crystal; symmetry; method; result
Zn ZIF with 2-Cl linkers containing H at the 4,5-positions; -; PBE-D3; "relative static permittivity εr(0) 2.08; density 1.07 g/cm^3; maximum inscribed sphere diameter 11.1 Å"
Th16As2O29; I-42m; r2SCAN meta-GGA; volume 16.0 Å^3/atom